Calculated properties

Ta2WAl (P4/mmm), (110) surface, 4.7 Å film by GGA-PBEsol -> density of states within about 0.2 eV of the Fermi level 0.863 states/eV per atom
monoclinic MgCdZn<sub>6</sub>O<sub>8</sub> (No. 6), S<sub>O</sub> (site 5 of 8), 1 of 16 replaced by SevenNet-l3i5 (machine-learned potential) -> substitution energy 1.9 eV
MgFe2 (P63/mmc) by r2SCAN meta-GGA -> lattice constant a 4.994 Å, lattice constant c 8.049 Å
monoclinic Sm<sub>2</sub>Mo<sub>2</sub>C<sub>3</sub> (No. 12) by HISS -> net magnetic moment 1.5 μB/atom
tetragonal SmSF (No. 129), (100) slab, t<sub>film</sub> = 3.9 Å by HSE06 hybrid DFT -> ionization energy 7.0 eV
rhombohedral KNa<sub>2</sub>Au<sub>3</sub>P<sub>2</sub> (No. 166) by MN15-L -> calculated widest gap near the Fermi level 0.486 eV, calculated gap between filled and empty levels 0.486 eV
V3Se2S2 (Cm) by MACE-MPA-0 (machine-learned potential) -> volume 17 Å³/atom
monoclinic Mo<sub>4</sub>MgAl<sub>19</sub> (No. 5), far configuration by EAM (force field) -> interaction energy of the pair (negative for attraction) 0.003 eV
S1 Sc2 Se1 Te1 (Cm) by TM -> hole mass (harmonic mean over directions) 0.485 m_e
rhombohedral BaZrP<sub>2</sub> (No. 166) by HSE06 hybrid DFT -> density of states within about 0.2 eV of the Fermi level 0.090 states/eV per atom
rock-salt CeSb, (110) slab, t<sub>film</sub> = 11.1 Å by HISS (remark: doubtful: it includes the strain energy of another functional's geometry) -> surface energy 1.1 J/m2
orthorhombic InAlN<sub>2</sub> (No. 31), neutral V<sub>In</sub> (site 1 of 2), 32-atom simulation cell by r2SCAN meta-GGA -> mean outward shift of the defect site's first shell of neighbours 0.138 Å, largest shift of a host atom 0.216 Å
cubic Co<sub>7</sub>Pt (No. 225) by PBEsol+DMFT -> largest lasting moment of a d shell in the paramagnet 1.086 μB, largest instantaneous moment of a d shell 1.727 μB
SnGe11 (C222), neutral Ge vacancy (site 5 of 5), 24-atom cell, Sn-rich by GGA-PBEsol -> formation energy 2.2 eV
monoclinic SrZrAs<sub>2</sub>O<sub>8</sub> (No. 12) by HSE06 hybrid DFT -> calculated band gap 5.4 eV
tetragonal YRh<sub>2</sub>GaSi (No. 129) by GGA-PBEsol -> formation energy -1.0 eV/atom
tetragonal LaCoAs<sub>2</sub> (No. 129) by PBEsol+DMFT -> largest lasting moment of a d shell in the paramagnet 0.468 μB, largest instantaneous moment of a d shell 1.484 μB
Bi4S3Te3 (Cm), neutral Te-on-Bi antisite (site 3 of 4), 30-atom cell by HSE06 hybrid DFT (remark: doubtful) -> net spin moment of the cell 0.500 μB, largest spin moment on one atom 0.140 μB
RbBr2Cl (Cm) by mTASK -> calculated smallest direct gap 3.396 eV
orthorhombic Ba<sub>4</sub>SeTe<sub>3</sub> (No. 47), neutral V<sub>Ba</sub> (site 1 of 3), 32-atom simulation cell by WC (remark: doubtful: the moment doesn't fit the electron count, so bands are partly filled on this k-mesh) -> net spin moment of the cell 0.945 μB, largest spin moment on one atom 0.263 μB
monoclinic TeAsI (No. 11), sheet, 4-layer by DFT-LDA -> electron affinity 4.5 eV
Y2PdGe (P21/m), (001) surface, 14.5 Å film by HSEsol -> density of states within about 0.2 eV of the Fermi level 0.210 states/eV per atom
ThSi2-type YSi2 (I41/amd), Rh substituting for Si, 1 in 20 by PET-OMAD-S (machine-learned potential) -> substitution energy -2.5 eV
monoclinic Mo<sub>2</sub>SSe<sub>2</sub>Te (No. 8), sheet, 4-layer by r2SCAN+D3(BJ) -> cleavage energy 0.5 J/m2
Fr5HF4 (I4/m), (001) surface, 9.2 Å film by GGA-PBEsol -> surface energy 0.1 J/m2
trigonal LiCeCu<sub>2</sub>P<sub>2</sub> (No. 164), (11-20) slab, t<sub>film</sub> = 5.9 Å by PBEsol+SOC -> net magnetic moment 0.1 μB/atom
cubic Ti<sub>5</sub>Cu<sub>3</sub> (No. 229) by mBEEF (remark: doubtful: the average over energy may be far from the value at the Fermi level itself, and can even change the other way) -> density of states within about 0.4 eV of the Fermi level 1.501 states/eV per atom
monoclinic Hf<sub>5</sub>S<sub>6</sub>Se<sub>4</sub> (No. 12), sheet, 1 monolayer by HSE06+D3(BJ) -> calculated smallest direct gap 1.790 eV, hole mass (harmonic mean over directions) 0.229 m_e
tetragonal HfPd<sub>14</sub>Ag (No. 123), neutral Hf<sub>Pd</sub> (site 2 of 5), 32-atom simulation cell by r2SCAN meta-GGA (remark: doubtful) -> density of states within about 0.4 eV of the Fermi level 0.871 states/eV per atom
Sr2Ru3O8 (C2/m), (110) surface, 5.4 Å film by HISS (remark: doubtful: this k-mesh is coarse for a metal) -> electron affinity 2.6 eV
InGa3As2Sb2 (Cm) by GGA-PBEsol -> bulk modulus 56 GPa
monoclinic Sb<sub>2</sub>Te<sub>2</sub>O<sub>7</sub> (No. 12) by HSE06 hybrid DFT (remark: doubtful: two programs disagree under PBEsol) -> mean distance to the nearest neighbour 1.941 Å